Calculated properties

Crystal & Space group & Case & Theory & Result & measured \\
\hline
TiTaC2 & P63/mmc & - & r2SCAN & density 9.89 g/cm^3; E$_{hull}$ (compound itself excluded from the hull) 93 meV per atom; atomization energy per atom 7.77 eV/atom; Fermi-level density of states 0.45 per eV per atom & - \\
monoclinic RbBaPdS$_7$ & C2/m & - & r2SCAN+rVV10 & density 3.59 g/cm^3; E$_{hull}$ (compound itself excluded from the hull) 42 meV per atom; atomization energy per atom 3.75 eV/atom & - \\
monoclinic Cs$_2$NiO$_2$(O$_2$) & C2/m & - & r2SCAN+U & density 3.13 g/cm^3; E$_{hull}$ (compound itself excluded from the hull) 73 meV per atom & - \\
trigonal Fe$_4$PtP & P-3m1 & - & r2SCAN & density 10.06 g/cm^3; E$_{hull}$ (compound itself excluded from the hull) 176 meV per atom; atomization energy per atom 4.74 eV/atom; Fermi-level density of states 0.41 per eV per atom & - \\
tetragonal CuCo$_3$Se$_4$ & I-42m & - & r2SCAN & density 5.61 g/cm^3; E$_{hull}$ (compound itself excluded from the hull) 49 meV per atom; atomization energy per atom 3.79 eV/atom; Fermi-level density of states 0.43 per eV per atom & - \\
trigonal Eu$_2$PI$_2$ & P-3m1 & - & PBE & density 5.19 g/cm^3; E$_{hull}$ (compound itself excluded from the hull) 4 meV per atom; atomization energy per atom 3.46 eV/atom; Fermi-level density of states 1.43 per eV per atom & - \\
CsCl-type NiBe & - & - & r2SCAN & density 6.48 g/cm^3; E$_{hull}$ (compound itself excluded from the hull) -81 meV per atom; atomization energy per atom 4.69 eV/atom; Fermi-level density of states 0.53 per eV per atom & density = 6.25 g/cm³ (B2) \\
monoclinic ordered Ta$_{0.5}$Nb$_{0.5}$ClF$_3$ & C2 & - & r2SCAN+rVV10 & density 4.56 g/cm^3; E$_{hull}$ (compound itself excluded from the hull) 78 meV per atom; atomization energy per atom 5.18 eV/atom & - \\
rhombohedral La$_2$NiCoO$_6$ & R-3 & - & r2SCAN+U & density 7.12 g/cm^3; E$_{hull}$ (compound itself excluded from the hull) -15 meV per atom & - \\
monoclinic CsTl$_4$I$_5$ & C2/m & - & PBE & density 5.74 g/cm^3; atomization energy per atom 2.36 eV/atom & - \\
trigonal LiPdGaF$_6$ & P-31c & - & r2SCAN & density 4.83 g/cm^3; E$_{hull}$ (compound itself excluded from the hull) -6 meV per atom; atomization energy per atom 4.02 eV/atom & - \\
trigonal CrAg$_6$Ge$_6$ & P-3m1 & - & PBE & density 7.86 g/cm^3; E$_{hull}$ (compound itself excluded from the hull) 214 meV per atom; atomization energy per atom 3.00 eV/atom; Fermi-level density of states 0.41 per eV per atom & - \\
BaSr2CaZn4 & Pmmn & - & r2SCAN & density 4.00 g/cm^3; E$_{hull}$ (compound itself excluded from the hull) 33 meV per atom; atomization energy per atom 1.89 eV/atom; Fermi-level density of states 0.87 per eV per atom & - \\
Rb3Na2Gd5O10 & P-1 & - & r2SCAN & density 6.16 g/cm^3; E$_{hull}$ (compound itself excluded from the hull) 53 meV per atom; atomization energy per atom 5.49 eV/atom & - \\
monoclinic GdCuW$_2$O$_8$ & P2/c & - & r2SCAN+U & density 8.01 g/cm^3; E$_{hull}$ (compound itself excluded from the hull) 22 meV per atom & - \\
tetragonal K$_2$NaMoO$_3$F$_3$ & P4$_2$nm & - & r2SCAN & density 3.40 g/cm^3; E$_{hull}$ (compound itself excluded from the hull) 57 meV per atom; atomization energy per atom 4.56 eV/atom & - \\
monoclinic TlW$_2$ReTe$_3$ & P2$_1$/m & spin polarisation off & r2SCAN & density 10.14 g/cm^3; atomization energy per atom 4.72 eV/atom; Fermi-level density of states 0.515 per eV per atom & - \\
monoclinic Sr$_2$FeRuO$_6$ & C2/m & - & r2SCAN & density 5.91 g/cm^3; E$_{hull}$ (compound itself excluded from the hull) -53 meV per atom & - \\
CaMnGa2Ge & P4/nmm & - & r2SCAN & density 5.24 g/cm^3; E$_{hull}$ (compound itself excluded from the hull) -2 meV per atom; atomization energy per atom 3.44 eV/atom; Fermi-level density of states 0.18 per eV per atom & - \\
orthorhombic Mn$_3$Fe$_2$SiO$_8$ & Imm2 & - & r2SCAN+U & density 4.72 g/cm^3 & - \\
rhombohedral LuBi$_2$InO$_6$ & R3 & - & r2SCAN+U & density 8.98 g/cm^3; E$_{hull}$ (compound itself excluded from the hull) 39 meV per atom & - \\
orthorhombic Li$_2$PbF$_6$ & Fddd & - & r2SCAN & density 4.76 g/cm^3; E$_{hull}$ (compound itself excluded from the hull) 51 meV per atom; atomization energy per atom 3.83 eV/atom & - \\
monoclinic CaTa$_2$O$_6$ & C2/m & spin polarisation off & PBE & density 6.49 g/cm^3; atomization energy per atom 7.09 eV/atom & - \\
tetragonal KAgTe & P4/nmm & - & r2SCAN+rVV10 & density 5.11 g/cm^3; E$_{hull}$ (compound itself excluded from the hull) 15 meV per atom; atomization energy per atom 2.93 eV/atom & - \\
β-Sr$_2$GeN$_2$ & - & - & r2SCAN+rVV10 & density 4.94 g/cm^3; E$_{hull}$ (compound itself excluded from the hull) 8 meV per atom; atomization energy per atom 4.38 eV/atom; Fermi-level density of states 0.05 per eV per atom & - \\
scheelite GdTaO$_4$ & - & - & r2SCAN & density 8.72 g/cm^3; E$_{hull}$ (compound itself excluded from the hull) 16 meV per atom; atomization energy per atom 7.39 eV/atom & - \\
rhombohedral Rb$_3$W$_2$Br$_9$ & R3m & - & r2SCAN & density 4.95 g/cm^3; E$_{hull}$ (compound itself excluded from the hull) 29 meV per atom; atomization energy per atom 3.36 eV/atom & - \\
triclinic CuSnF$_6$ & P-1 & - & r2SCAN & density 4.68 g/cm^3; E$_{hull}$ (compound itself excluded from the hull) -50 meV per atom; atomization energy per atom 3.93 eV/atom & - \\
cubic LiScNiSi & F-43m & - & PBE & density 4.32 g/cm^3; atomization energy per atom 4.40 eV/atom & - \\
triclinic Cr$_2$SeS$_2$ & P1 & - & r2SCAN & density 4.51 g/cm^3; E$_{hull}$ (compound itself excluded from the hull) 8 meV per atom; atomization energy per atom 4.05 eV/atom & - \\
Ca2ScAl3 & P63/mmc & - & r2SCAN & density 2.41 g/cm^3; E$_{hull}$ (compound itself excluded from the hull) 104 meV per atom; atomization energy per atom 3.43 eV/atom; Fermi-level density of states 0.83 per eV per atom & - \\
triclinic Y$_2$Mg$_7$S$_{10}$ & P-1 & - & PBE & density 2.93 g/cm^3; E$_{hull}$ (compound itself excluded from the hull) 24 meV per atom; atomization energy per atom 4.20 eV/atom & - \\